Simulation summary

Compound & System & Theory & Remark & A$_{iso}$(⁶⁹Ga) [MHz] & ⁶⁹Ga anisotropic hyperfine parameter b (A∥ = a + 2b) [MHz] \\
\hline
wurtzite GaN & $\mathrm{Sn_{Ga}}$-$\mathrm{v_{Ga}}$, charge +1, spin 3/2, about Cs symmetry, nucleus: Ga with 4 N at 1.93 to 1.94 Å, 1.94 Å from the atom with the most spin, mean of 2 alike & HSE06 & the ground state is unsure; the isotropic part lacks core polarization & -33.1 & 1.24 \\
monoclinic Ga$_2$O$_3$ & $\mathrm{v_{O}}$-$\mathrm{v_{O}}$, charge +1, spin 1/2, on the O site with 3 Ga at a mean 1.91 Å and the O site with 3 Ga at a mean 1.87 Å, about C1 symmetry, nucleus: Ga with 4 O at 1.83 to 1.91 Å, 5.79 Å from the atom with the most spin & r²SCAN on HSE06 geometries & this charge is never the stable one; the isotropic part lacks core polarization; in a test radical the isotropic part was over 25% off the all-electron value & 43.7 & 1.58 \\